Computed values

When iPrOH adsorbed on bare bixbyite In2O3(111) (adsorbed without dissociation, 0.56/nm²) is calculated with r2SCAN+rVV10, the adsorption energy (negative if bound) is -1.33 eV.

When the reaction Co(iPr-dad)2* → Co(iPr-dad)* + iPr-dad* on Co/Si-terminated CoSi(100) precovered with 2.6 CH3 per nm² (1.56 nm² cell, iPr-dad: 1,4-diisopropyl-1,4-diazabutadiene) is calculated with harmonic transition-state theory on rev-vdW-DF2 (remark: this method missed its lab check on clean surfaces' barriers; any barrier to entering the layer is left out; no saddle, and the path may rise further; may be too fast, as any rise to the separated fragments isn't counted), the log10 of the reaction probability per collision from the gas (300 °C, if the layer doesn't block it) is -9.6.

When the reaction Hf* + 4 F* + 2 Zn(C2H5)2(g) → Hf vacancy + HfF2(C2H5)2(g) + 2 ZnF(C2H5)(g) at a top Hf atom (originally bonded to 6 F) on amorphous HfOF2 (lateral cell area of 1.39 nm²) is calculated with rev-vdW-DF2//r2SCAN+rVV10 (remark: r2SCAN+rVV10 missed its lab check on which materials etch; one site of one small amorphous model), the overall reaction energy per atom removed is 4.43 eV.

We ran ωB97M-V/SMD//B3LYP-D4 with no outer waters on aqueous [V(C4H4O6)(H2O)4]⁺ (octahedral, triplet, ligand bound by 1 alcohol O and 1 carboxyl O, protonated at alcohol O and carboxyl O; ligand, in any protonation state: L-tartrate) and found that its HOMO energy is -9.457 eV, its LUMO energy (may be a diffuse state) is -0.044 eV, its continuum solvation energy is -483.9 kJ/mol and its dipole moment (about the center of mass) is 23.12 D.

When the reaction Si2H6(g) → SiH3* + SiH3* (dissociative adsorption) at two neighbouring top atoms (bare C and bare C) on otherwise H-covered 4H-SiC(000-1) (0.98 nm² cell) is calculated with r2SCAN+rVV10 (remark: not checked against measurements), the adsorption energy before reaction (negative if bound) is -0.36 eV and the reaction energy (from the separated reactants to the product) is -4.42 eV.

When Ga on Hf's site next to Ga on Hf's site in HfZrO4 [Pc] (polar orthorhombic phase, Hf and Zr in alternate (001) planes, charge -1, spin 1/2, about C1 symmetry, nucleus: Ga with 6 O at 1.90 to 2.16 Å, part of the defect, 1.9 Å from the atom with the most spin) is calculated with r2SCAN on HSE06 geometries (remark: this charge is never the stable one), the quadrupole coupling eQVzz/h of ⁶⁹Ga is -19.3 MHz and the net spin on the atom (in its Voronoi cell) is -0.010 electrons.

We ran DD-PBE0 on HSE06 geometries on a Ni_{Y} center in cubic yttrium oxide (charge 0, spin 1/2, on the Y site with 6 O at a mean 2.28 Å, about Ci symmetry, nucleus: Y with 6 O at 2.23 to 2.34 Å, 3.96 Å from the atom with the most spin, mean of 2 alike) (remark: hardly checked against measurements for such a metal; the isotropic part lacks core polarization) and found that its isotropic ⁸⁹Y hyperfine coupling a is 0.46 MHz and its axial ⁸⁹Y hyperfine coupling b (A∥ = a + 2b) is 0.31 MHz.

When an As vacancy near the interface of Al2O3 on As-terminated In0.5Ga0.5As(001) (9.7 Å into the In0.5Ga0.5As from interface 1, the upper As-terminated (001) face of In0.5Ga0.5As against Al2O3, at a site bonded to 2 Ga + 2 In) is calculated with HISS (remark: one site in one model; the defect moves or rebonds away from this site; not converged with the cell's size; the same calculation in HSE06 missed its lab check), the effective correlation energy U (charge -2) is -0.37 eV.